DFT results

Ru(C6H6)(chd) adsorbed on Al/Ru-terminated RuAl(110) (chd: 1,3-cyclohexadiene) was studied in rev-vdW-DF2 (remark: this method missed its lab check on binding energies), where its harmonic-oscillator adsorption free energy at 10 Pa, 200 °C equals 0.21 eV, its harmonic-oscillator adsorption free energy at 10 Pa, 300 °C equals 0.48 eV and its harmonic-oscillator adsorption free energy at 10 Pa, 400 °C equals 0.75 eV.